| compound | system | theory | remark | segregation energy from its most stable site in bulk Mo (negative if bound) (most stable site) [eV] |
|---|---|---|---|---|
| Mg solute at the Σ9 (114)[1-10] STGB in bcc Mo | GB solute coverage = 1.19 atoms nm⁻² | RPBE | the same calculation in r2SCAN missed its lab check | -1.07 |